Simulation summary

According to r²SCAN on HSE06 geometries, Rh<sub>i</sub> in 4H-SiC (4H polytype, charge +1, spin 1, about C3v symmetry, nucleus: Si with 4 C at 1.79 to 2.04 Å and 1 Rh at 2.17 Å, 2.17 Å from the atom with the most spin, mean of 3 alike) (remark: the ground state is unsure; the isotropic part lacks core polarization) has an isotropic ²⁹Si hyperfine parameter A<sub>iso</sub> of -4.32 MHz and a b(²⁹Si) (A∥ = a + 2b) of 2.35 MHz.
According to DD-PBE0 on HSE06 geometries, the Te<sub>Si</sub>-F<sub>i</sub> complex in diamond cubic Si (charge 0, spin 1/2, about C3v symmetry, nucleus: Si with 3 Si at 2.34 Å and 1 Te at 2.61 Å, with the most spin, mean of 3 alike) (remark: the cell is far too small for this state; sensitive to the k-mesh; the isotropic part lacks core polarization) has an isotropic ²⁹Si hyperfine parameter A<sub>iso</sub> of -5.84 MHz and a b(²⁹Si) (A∥ = a + 2b) of -5.92 MHz.